DFT results

Formula & Symmetry & Case & measured & Functional & Computed min. direct gap [eV] \\
\hline
ZrO2 & P4_2/nmc & under biaxial strain of -1.6% in the (001) plane & ZrO2 (tetragonal, P42/nmc): smallest direct gap = 5.87 eV (film, nanostructure, 5 nm layers in Al2O3 nanolaminate, Al2O3 absorption subtracted, optical transmission and reflection) & PBEsol & 4.198 \\